At the r2SCAN+SOC level, Fe3Mn (Pm-3m) shows a DOS within ~0.2 eV of E_F of 0.651 states/eV per atom, a highest spin moment of any atom of 3.592 Bohr magnetons and a magnitude of the largest atomic orbital magnetic moment of 0.043 Bohr magnetons.

At the DFT (PBEsol) level, MgLaBa10 (I4/mmm) (remark: without LO-TO splitting) shows a highest phonon wavenumber at q = 0 (without LO–TO splitting) of 127 1/cm.